GGA-PBEsol predicts that perovskite SrSnO3 ((001) film at -2% biaxial strain, space group P21/m, pseudocubic axes a ≤ b, single domain at 0 K and fixed strain) (remark: not checked against measurements) has a relative permittivity normal to the film between −1 and +1 MV/cm of 18.1, an induced polarization along the film normal at E = 1 MV/cm of 1.52 μC/cm² and an energy-storage density W at 1 MV/cm normal to the film of 0.76 J/cm³.

r²SCAN+rVV10 with PBEsol's Born charges and ε∞ gives rutile TiO2 with 1 Ti replaced by Pb and 1 oxygen vacancy in a supercell of 8 formula units (lowest arrangement found, stress-free, space group Cm, the ideal rutile cell's axes a ≤ b, single domain at 0 K and fixed strain) (remark: this method missed its lab check; the rutile cell is partly reconstructed; the cell is polar, so this may be a frozen ferroelectric's response; undoped rutile TiO2 comes out much too soft) a dielectric constant along c between fields of ±1 MV/cm of 58.0, a dielectric polarization induced by a c-axis bias of 1 MV/cm of the stiffer polarity of 4.85 μC/cm², a stored energy per unit volume at 1 MV/cm applied along c in the stiffer sense of 2.36 J/cm³, a polarization change ΔP from 0 to 1 MV/cm along the softer of the ±c directions of 5.25 μC/cm² and a c-axis energy storage density (ESD) at 1 MV/cm for the softer polarity of 2.64 J/cm³.